Computed values

At the GGA-PBEsol level, LiAs3O8 (space group C2/m) shows a conduction-band effective mass of 0.52 mₑ.
At the M06-2X level, Sr2AlNbO6 (space group Fm-3m) (+1.5% biaxial strain in the (001) plane) shows a theoretical energy band gap of 7.86 eV.
According to DFT-LDA, Pd5Cu3 (space group P63/mcm) (remark: doubtful: it includes the strain energy of another functional's geometry) has an energy relative to the P4/mmm phase of 142.7 meV/atom.
At the GGA-PBEsol level, epsilon1-Cu3Ge ((001) plane strained biaxially by +2%) shows a volume per atom of 12.5 Å3/atom.
According to MACE-MPA-0 (machine-learned potential), YNi4SnAl2 (space group R-3m) has a Hill shear modulus of 32.93 GPa, an E_Hill of 87.92 GPa, an elastic constant C11 of 172.1 GPa, an elastic constant C12 of 75.36 GPa, an elastic constant C13 of 61.02 GPa and an elastic constant C33 of 98.88 GPa.
According to SevenNet-0 (machine-learned potential), PtRh4 (space group I4/m) has a bulk modulus B of 250 GPa.
According to evGW0@r2SCAN, BeZn3S3Se (space group Cm) has a theoretical min. direct gap of 4.069 eV.
At the r²SCAN level, Fe2Mn (space group C2/m) ([010] axis strained by +3%, remaining dimensions unchanged) shows an electronic density of states near the Fermi level (within about 0.4 eV) of 0.948 states/eV per atom and a largest single-site spin moment (m_max) of 2.413 μ_B.